DFT results

r²SCAN run on Mo2Ir3Co3 (Pm) finished: volume = 13 Å³ per atom
HSE run on orthorhombic CuZn2AlTe4 (Aem2, No. 39) finished: volume = 28 Å³ per atom